{"compound": "Cs2Be2BrCl5", "space_group": "Cm", "method": "optPBE-vdW", "remark": "doubtful", "hole effective mass (harmonic mean over directions) [m_0]": 4.123}
{"compound": "Be2CdZnTe4", "space_group": "I-4", "method": "r2SCAN+D4", "hole effective mass (harmonic mean over directions) [m_0]": 0.285}
{"compound": "In5Sb3Se3", "space_group": "Pmm2", "method": "r2SCAN+SOC", "remark": "doubtful: the gap is so narrow that the bands may be inverted", "hole effective mass (harmonic mean over directions) [m_0]": 0.095}
{"compound": "Ti2Ge5C7", "space_group": "R3m", "method": "GFN1-xTB (tight binding)", "hole effective mass (harmonic mean over directions) [m_0]": 0.820}
{"compound": "Ca5OSe4", "space_group": "I-4m2", "method": "DFT-PBEsol", "remark": "doubtful", "hole effective mass (harmonic mean over directions) [m_0]": 2.836}
{"compound": "TaIrSi", "space_group": "F-43m", "method": "DFT-PBEsol", "hole effective mass (harmonic mean over directions) [m_0]": 0.685, "Hill-averaged shear modulus G_H [GPa]": 89.49, "polycrystalline Young's modulus (Hill) [GPa]": 237.4, "elastic constant C11 [GPa]": 315.3, "elastic constant C12 [GPa]": 184.7}
{"compound": "Ca2H2BrI", "space_group": "P4mm", "method": "r2SCAN+D3(BJ)", "remark": "doubtful", "hole effective mass (harmonic mean over directions) [m_0]": 0.830}
{"compound": "MgCdZnO3", "space_group": "P2_1/m", "method": "DFT (r2SCAN)", "hole effective mass (harmonic mean over directions) [m_0]": 0.932}
{"compound": "Fr2LuAgBr6", "space_group": "Fm-3m", "method": "r2SCAN+D3(BJ)-ATM", "hole effective mass (harmonic mean over directions) [m_0]": 0.690}
{"compound": "HfTi3Rh4As4", "space_group": "P-43m", "method": "DFT (r2SCAN)", "hole effective mass (harmonic mean over directions) [m_0]": 0.475, "highest zone-center phonon frequency of the computed cell [cm⁻¹]": 278.8, "formation energy referenced to the F-43m phases of TiRhAs and HfRhAs [meV/atom]": 6.722}
{"compound": "Rb3BiF6", "space_group": "R3", "method": "DFT (LDA)", "remark": "doubtful", "hole effective mass (harmonic mean over directions) [m_0]": 3.730}
{"compound": "InGaAlAs3", "space_group": "C222_1", "method": "DFT (r2SCAN)", "hole effective mass (harmonic mean over directions) [m_0]": 0.157}